First-principles data

Calculations on Sn (Fm-3m) with DFT (PBEsol) (remark: doubtful: the k-mesh, or the interpolation on it, may be too coarse) yield a density of 7.459 g/cm³, a mean distance to the nearest neighbour of 3.343 Å, a lattice constant a of 4.728 Å and a shortest distance from Sn to another atom of 3.343 Å. When Sn (white tin, I41/amd) is measured, the density is 7.3 g/cm³ (293 K). With TASK, we obtain for CAtN (R3m) a hole mass (harmonic mean over directions) of 1.387 m_e. With r2SCAN meta-GGA, we obtain for PdPtCo6 (Fm-3m) a density of states within about 0.2 eV of the Fermi level of 0.660 states/eV per atom, a spin polarisation near the Fermi level of -62.22 % and a largest spin moment on one atom of 2.111 μB. With HSE12s, we obtain for InRu4Nb3 (R-3m) a lowest optical phonon at the zone centre (negative if imaginary) of 108.8 cm⁻¹. Calculations on AgRbSiH6 (P312) with DFT-LDA (remark: without LO-TO splitting) yield a highest zone-center phonon frequency of 1670 cm-1. With DFT (PBEsol), we obtain for ordered Cd0.25Zn0.75Se0.25Te0.75 (Amm2) (remark: without LO-TO splitting) a highest zone-center phonon frequency of 183 cm-1. With PET-OMat-S (machine-learned potential), we obtain for Mn3Ge (Pm-3m) (+3% axial strain along [001] at fixed cross-section) an energy relative to the unstrained cell of 7.722 meV/atom and a uniaxial stress, positive in tension of 6.941 GPa. With r2SCAN meta-GGA, we obtain for Sc3GeN (Pm-3m) a lattice constant a of 4.348 Å, a density of 4.476 g/cm³, a mean distance to the nearest neighbour of 2.354 Å, a shortest distance from Sc to its first shell of neighbours of 2.174 Å and a longest distance from Sc to its first shell of neighbours of 2.174 Å.